Simulation summary

At the DFT-HSE06 level, a (11-20)-oriented ferroelectric lithium tantalate surface (10.4 Å thin film) shows a calculated band gap Eg of 5.03 eV. Measurements on bulk LiTaO3 (R3c) find a band gap of 4.7 eV.